1. Rh at an Zr site in a-Ru₅₀Zr₅₀, sample mean, one value per site: DFT-r2SCAN (remark: not checked against measurements; a learned potential made the glass; only 1 site gave a value; sites were chosen for an easy hop of the host's atom) binding energy to a neighbouring Zr vacancy (positive if they attract) -0.08 eV
2. Al at an Zr site in a-Zr₆₁Ni₃₉, sample mean, one value per site: PBEsol on r²SCAN geometries (remark: not checked against measurements; a learned potential made the glass; only 1 site gave a value; sites were chosen for an easy hop of the host's atom) binding energy to a neighbouring Zr vacancy (positive if they attract) 0.01 eV